When Hf2WIn (P4/mmm) is calculated with PBEsol, the formation energy is -0.2 eV/atom.